First-principles data

## CsBeBr2Cl (space group Cmc21)
DFT-r2SCAN results
remark: doubtful
directionally averaged hole effective mass (harmonic mean): 1.830 mₑ

## LiTlSSe (space group Cc)
TASK results
directionally averaged hole effective mass (harmonic mean): 0.586 mₑ